Simulation summary

We ran DFT (PBE) on CoAl (cobalt monoaluminide) [P6_3/mmc] (on the lattice of CoCu) and found that its average nearest-neighbor distance is 2.493 Å and its Al-site bond length averaged over the 12 nearest neighbours is 2.531 Å.
When cubic barium zirconium oxide [Pm-3m] (+1.6% uniaxial strain along [111], other dimensions held) is calculated with DFT-LDA, the average nearest-neighbor distance is 2.262 Å, the minimum first-shell distance around Zr is 2.092 Å and the distance from zirconium to the furthest atom in its first coordination sphere is 2.092 Å.